Simulation summary

cyclo[CH(SiH)CHCHCHCH] adsorbed on Si-terminated NbSi2(10-12) was studied in rev-vdW-DF2, where its net atoms-in-molecules (AIM) charge of the adsorbate equals -1.21 e, its change in work function due to adsorption of one adsorbate per 1.53 nm² equals -0.50 eV and its upper end of the adsorbate's harmonic vibrational spectrum equals 3104 cm⁻¹.

Migration of the Li interstitial in zinc-blende AlAs (path: the lowest for long-range travel, charge +1) was studied in r²SCAN (remark: not checked against measurements), where its migration barrier at a hydrostatic volumetric strain of -1.5% equals 0.708 eV, its migration barrier at a hydrostatic volumetric strain of +1.5% equals 0.676 eV, its migration energy at -2% biaxial strain in the (001) plane for the most favorable orientation equals 0.710 eV, its migration energy at +2% biaxial strain in the (001) plane for the most favorable orientation equals 0.665 eV, its minimum hopping barrier among orientations at ε = -1% under uniaxial stress σ ∥ [110] equals 0.688 eV and its minimum hopping barrier among orientations at ε = +1% under uniaxial stress σ ∥ [110] equals 0.678 eV.

the aqueous-phase attack of the OH⁻ ion that cleaves the Si–N bond of Si(NH2)2F-N(SiH3)2 (a cluster representing silicon nitride) (extra explicit waters: 3, etchant: 1 M, mechanism: associative) was studied in ωB97M-V/SMD//B3LYP-D4 (remark: this method missed its lab check), where its Gibbs free energy of the reactant complex relative to the separated reactants at 25 °C equals 35.3 kJ mol⁻¹, its activation free energy ΔG‡ from the isolated reactants to TS1 at 25 °C (H transfer with formation of the Si-O bond) equals 49.7 kJ mol⁻¹, its Gibbs energy of the addition intermediate at 25 °C measured from the isolated reactants equals -6.9 kJ mol⁻¹, its relative free energy of TS2 at 25 °C (Si-N cleavage, separated reactants taken as zero) equals 40.6 kJ mol⁻¹ and its Gibbs free energy of the product complex relative to the separated reactants at 25 °C equals -30.8 kJ mol⁻¹.

Within B2GP-PLYP-D3(BJ)//ωB97X-D3(BJ), the gas-phase dissociative electron attachment e⁻ + Mo(iPrCp)H2 → Mo(iPrCp)H⁻ + H (remark: not checked against measurements; a ground state's spin is unsure) is found to have a thermochemical threshold at 0 K of 1.97 eV.

Within optB88-vdW//rev-vdW-DF2, dissociation of adsorbed Ru(CH2CCH2) into Ru* and CH2CCH2* on Ru(0001) (remark: this method puts whole depositions too far uphill) is found to have a reaction energy relative to isolated adsorbed species, without coadsorbate interactions of -0.10 eV.

Within B3LYP-D4/C-PCM, the transition state in the aqueous cleavage of the Si-N bond of Si(OH)3-N(SiH3)2 (a cluster model of silicon nitride) by water (helped by F⁻) (3 further explicit waters, etchant at 1 mol/L, direct path with no adduct; at this point: Si-O forms, Si-N breaks and H transfer) is found to have a Si–N_LG distance (LG: leaving group) of 2.175 Å, a modulus of the imaginary frequency ω_i of 182 cm⁻¹, an incipient Si–O bond length of 1.831 Å and an angle between the forming bond and the leaving-group bond of 172 degrees.

Within r2SCAN+rVV10, the Cu_4 cluster on a 1T-HfS2 monolayer (most stable configuration found, no reaction with the surface) (remark: this method missed its lab check) is found to have a per-atom dissociation energy of the supported cluster into isolated adatoms of -0.21 eV, an adatom detachment energy (one atom, final state an isolated adatom) of 0.12 eV, a ΔE per atom relative to bulk metal of 1.43 eV, an E_bind per atom, free-atom reference (positive = stable) of 2.71 eV and a splitting energy into 2-atom + 2-atom adsorbed clusters of 0.49 eV.

Within ωB97M-V//ωB97X-D3(BJ), the gas-phase dissociation AlH2(OtBu)⁺ → AlH2⁺ + OtBu (remark: not checked against measurements) is found to have an energy of dissociation at 0 K of 2.74 eV.

wurtzite-structure AlN with 16.7% of its cation sites occupied by Lu ((0001)-oriented film at +1% epitaxial strain, biaxial, one Al40Lu8N48 special quasirandom structure, uniform switching through the hexagonal layered (h-BN-type) phase) was studied in r2SCAN+rVV10, where its volume per cation at the transition state equals 20.48 Å^3, its axial ratio c/a at the transition state equals 1.392 and its theoretical bandgap energy (at the transition state) equals 2.58 eV.

A surface Rh atom (bonded to 9 Rh, and to Ti of the adsorbate; 0.1 Å above the adsorbate-free surface's top heavy atom) beside the adsorbed product of the step TiCl4 → TiCl3* + Cl* on clean Rh(111) surface (areal coverage of 1.01 per square nanometer) was studied in r2SCAN ΔSCF on r2SCAN+rVV10 geometries (remark: its lab check passed, but had no case like this; the product may have lower forms), where its binding energy of the Rh 3d5/2 photoemission line (zero at the Fermi level, calibrated using one measured line) equals 307.12 eV, its binding energy offset of the rhodium 3d5/2 photoemission peak from the substrate's own peak equals -0.10 eV, its initial-state contribution to the Rh 3d5/2 core-level shift relative to the substrate peak equals -0.45 eV and its Rh 3d5/2 XPS shift due to final-state effects, measured from the substrate's own peak equals 0.35 eV.

Within scalar-relativistic PBE0, a single gas-phase pair of neutral Cu and Cs atoms (head-on impact, CM-frame energies, lowest electronic state obtained) (remark: not checked against measurements) is found to have an internuclear separation at closest approach for E = 1000 eV of 0.642 Å and an internuclear separation at closest approach for E = 3000 eV of 0.4586 Å.

Within r2SCAN-D4//PBE0-D3(BJ), the gas-phase reaction TiCl3(NMe2) → TiHCl3 + MeN=CH2 (remark: not checked against measurements) is found to have a ΔrH(298 K) of 248.0 kJ mol⁻¹.

An O atom (bonded to 1 In and 2 Ga; 3.48 Å from the defect) at an O vacancy (charge +2; the missing O was bonded to 3 In and 1 Zn; nearest metals Zn at 1.7 Å, In at 2.2 Å, In at 2.3 Å, Ga at 3.1 Å and Ga at 3.3 Å) in InGaZnO4 in the amorphous state was studied in HSE06 on r2SCAN geometries (remark: such values missed their lab check; a learned potential made the glass; includes a lasting rearrangement of the glass), where its C_Q (e²qQ/h) of ¹⁷O equals 5.28 MHz.

Within HSE06, wurtzite GaN with Mg on 12.5% of the cation sites and Zr on 12.5% of the cation sites (stress-free, one quasi-random Ga36Mg6Zr6N48 cell, single domain) (remark: not checked against measurements) is found to have an e33 of 1.64 C/m², an e31 of -0.53 C/m², an e15 of -0.26 C/m² and an effective e31 of a clamped film of -1.20 C/m².

Within HSE06 (partly with r2SCAN force constants) + T-matrix and Boltzmann transport, B at the Zn position in wurtzite ZnO (No. 186) (charge state +1, free-carrier scattering neglected, defect concentration 1 × 10²⁰ cm⁻³, directionally averaged) (remark: the same calculation in r2SCAN missed its lab check on dopants that give free carriers; the defect's scattering is probably a little low) is found to have a κ_lat at 300 K with the defect modeled as a pure force-constant perturbation of 42.4 W/(m·K).

the electron-attachment-induced cleavage of vapor-phase SnHCl2 into neutral SnHCl and the atomic chlorine anion was studied in PBE0-D3(BJ)//ωB97X-D3(BJ) (remark: not checked against measurements), where its thermochemical threshold at 0 K equals -1.00 eV.

Within LC-ωPBE-D3(BJ)/SMD//B3LYP-D4, the reaction of Ge(OH)3(NHGe(OH)3) with HF in water to yield Ge(OH)3(NH2) and GeF(OH)3 (1 mol dm⁻³ in pure water, undissociated forms, no explicit solvent) (remark: checked against only a few measurements; the continuum hydrates HF too weakly) is found to have a Δ_rG(25 °C) of -41.1 kJ mol⁻¹.

Within r2SCAN+rVV10, one CH4 molecule in amorphous SiOCN with 11% H (modelled as Si40O40N18C10H14) (at one cell's lowest site, centred 2.76 Å from the nearest atom of the undisturbed glass, closest contact H to H 2.38 Å, at rest) (remark: the glass is a bond-switching model) is found to have a highest harmonic normal-mode frequency of the gas species with the glass network fixed of 3140 cm⁻¹, a 2nd highest harmonic normal-mode frequency of the gas species with the glass network fixed of 3130 cm⁻¹, a 3rd highest harmonic frequency from the guest-only partial Hessian of 3120 cm⁻¹, a 4th highest harmonic vibrational wavenumber of the guest in the rigid glass of 3010 cm⁻¹, a 5th highest harmonic vibrational wavenumber of the guest in the rigid glass of 1540 cm⁻¹ and a 6th highest harmonic vibrational wavenumber of the guest in the rigid glass of 1540 cm⁻¹.

Within PBEsol, the step running along the [1-10] direction on the (110) facet of RuAl (#221) (1 ML step without reconstruction, from vicinal (3 3 -1) (w_terrace = 8.9 Å), 2nd most stable step-edge termination at mid-range μ in PBEsol, CN_min = 7 (Ru), ΔN_Al = −0.5 per period referenced to bulk and terraces, at the 11-coordinate Al site, neighbour cutoff 3.09 Å) is found to have an atomic shift from the bulk-truncated position perpendicular to the vicinal plane (positive toward the vacuum) of 0.00 Å and an average bond length change relative to bulk of -0.1 %.

Within r2SCAN+rVV10, a shorted capacitor of tetragonal (P4mm) KNbO3 (001) between Co-ended CoAl(001) electrodes (17 cation planes thick, ending in KO, CsCl-type CoAl strained to fit the film, abrupt single-domain model, planes counted from the interface that the polarization points away from) (remark: not checked against measurements) is found to have a mean net Bader charge on the cations of cation layer 1 of 0.78 e, a mean net Bader charge on the cations of cation layer 2 of 2.83 e, a mean net Bader charge on the cations of cation layer 3 of 0.83 e, a mean net Bader charge on the cations of cation layer 4 of 2.86 e, a mean net Bader charge on the cations of cation layer 5 of 0.83 e and a mean net Bader charge on the cations of cation layer 6 of 2.86 e.

the gas-phase reaction HCN → CN + H was studied in rev-vdW-DF2//PBE0-D3(BJ), where its heat of reaction, ΔH, at 298 K equals 526.4 kJ mol⁻¹.

The (0001) I3 (T2) stacking fault in BeO (#186) was studied in HSE06 on r2SCAN geometries, where its −eΔφ across the fault, going toward the cation face (φ = electrostatic potential) equals -0.262 eV.

the gas-phase dissociation SiMe2Ph⁺ → SiMe2⁺ + Ph was studied in ωB97M-V//ωB97X-D3(BJ) (remark: not checked against measurements), where its energy of dissociation at 0 K equals 5.06 eV.

The Mg_Si-H_i associate in β-Si3N4 (charge -1, C1 symmetry, local vibrational mode: the 2nd highest of 3 found about its light atoms, a bend or wag of H across its bond to N) was studied in RPBE at r2SCAN's lattice (remark: further local modes may be missing), where its harmonic frequency ω equals 1327 cm⁻¹.

the gas-phase dissociative electron attachment e⁻ + InH(NMe2) → InH + NMe2⁻ was studied in B2GP-PLYP-D3(BJ)//ωB97X-D3(BJ) (remark: not checked against measurements), where its thermochemical threshold at 0 K equals 0.65 eV.

The substitutional Ti-P pair (both on Cu sites) in Cu (#225) (cell with 108 lattice sites, actual separation 4.45 Å, nominal site separation 4.37 Å, 2 mutual host neighbours) was studied in r²SCAN, where its change in total relaxation volume on association of the two defects equals 0.1 Å^3, its greatest distance moved by a host atom equals 0.05 Å, its Bader charge on Ti equals 1.39 e, its closest Ti-Cu contact equals 2.55 Å, its displacement of Ti from the ideal lattice site equals 0.03 Å and its Bader charge on P equals -0.57 e.

Within r2SCAN+rVV10, Si(100)-(2×1) with one OH and one H on each dimer (OH all on the same side of the row) and adsorbed NbCl5 (molecularly adsorbed at 0.85 per nm²) is found to have a net QTAIM charge of the adsorbate of -0.13 e and a ΔE_vac on adsorption of 0.66 eV.

Tetrakis(dimethylamido)hafnium adsorbed on a full inhibitor layer of butyltrihydroxysilane (bound by Si(nBu)(OH)3 + H* → SiC4H11O2* + H2O; 2.8 per nm²), less one molecule per cell, on amorphous SiO2 surface with an OH density of 4.1 nm⁻² (supercell area of 1.45 nm²) was studied in transition-state theory on optB88-vdW//r2SCAN+rVV10 (remark: not checked against measurements; a better pose may have been missed; one patch of a glass that a learned potential made; the slab has a lower form; with estimated vibrations), where its Arrhenius E_des for intact molecular desorption at 250 °C equals 1.15 eV, its log10(k_des/s⁻¹) for molecular desorption at 150 °C equals 8.6, its log10(k_des/s⁻¹) for molecular desorption at 250 °C equals 11.2 and its log10(k_des/s⁻¹) for molecular desorption at 350 °C equals 13.0.

Within r²SCAN, a Zn atom (bonded to 5 O at 1.89 to 2.36 Å) in amorphous oxide with a metal composition of In:Ga:Zn = 1:1:4 (defect-free, melt-quenched sample 1) (remark: such values missed their lab check; a learned potential made the glass; the sign means little, as η is near 1) is found to have a ⁶⁷Zn NQCC (C_Q) of -30.4 MHz and a η (EFG) of 0.97.

gaseous Si(SiMe3)Cl2 (name: dichloro(trimethylsilyl)silicon) was studied in r2SCAN-D4//ωB97X-D3(BJ) (remark: not checked against measurements), where its ionization energy without geometry relaxation equals 7.65 eV, its vertical electron affinity equals 1.19 eV, its EA_adiab equals 1.96 eV and its vertical photodetachment energy of the anion equals 2.52 eV.

An inhibitor layer of 3-hexyne (bound by hexyne + H* → C6H11*) on amorphous HfO2 surface with an OH density of 6.7 nm⁻² (supercell area of 1.19 nm²) was studied in HSE06-D3(BJ)//r2SCAN+rVV10 (remark: r2SCAN+rVV10 missed its lab check on layers' densities and losses; one patch of a glass that a learned potential made; this layer may not form), where its full-layer coverage, until sites run out or further molecules gain over 0.5 eV less than the first equals 2.5 molecules per nm².

Within r2SCAN+rVV10, O-deficient, Sc-doped monoclinic Hf0.5Zr0.5O2 (P21/c), 6.25% of cation sites holding Sc and 1.56% of O sites empty for charge neutrality (on a (111) polar-phase template at +2% epitaxial strain, in its own energetically favored orientation, one Hf15Zr15Sc2O63 quasirandom configuration) is found to have a mean Sc charge state from Bader partitioning, positive for electron loss of 2.11 e, a mean Hf charge state from Bader partitioning, positive for electron loss of 2.72 e, a mean Zr charge state from Bader partitioning, positive for electron loss of 2.68 e and a mean O charge state from Bader partitioning, positive for electron loss of -1.35 e.